DFT results

| formula | symmetry | system | functional | energy of the lowest plasmon for the best-conducting or the mean polarisation [eV] |
|---|---|---|---|---|
| CaPdSb | Pnma | wavelength: 633, thickness: 10 | PBE, for the best-conducting or the mean polarisation | 12.30 |